| compound | space group | system | functional | remark | result |
|---|---|---|---|---|---|
| tetragonal copper mercury oxide (Cu2HgO4) | I41/a | C(O) center | r2SCAN with HSE06 band edges | further charges may be stable | ZPL (e⁻ capture at q = +2) 0.89 eV; Franck–Condon relaxation energy on electron trapping by the +2 charge state 0.32 eV; PL peak position for radiative electron capture by the +2 charge state 0.57 eV; emission FWHM at room temperature for electron capture in charge state +2 0.32 eV |
| monoclinic Ac3Si2S8I | C2/c | P(Si) center | r2SCAN+rVV10 with HSE06 band edges | further charges may be stable | zero-phonon transition energy for hole capture by the q = -1 defect 2.30 eV; Franck-Condon shift d_FC for capture of a hole by a center of charge -1 1.22 eV; mean phonon energy E_ph for capture of a hole by the -1 charge state 20 meV; lower bound on the Huang–Rhys factor S for hole capture in charge state -1 61.6; classical barrier height E_b for nonradiative h⁺ capture at q = -1 0.24 eV; emission peak energy for radiative hole capture in charge state -1 1.08 eV |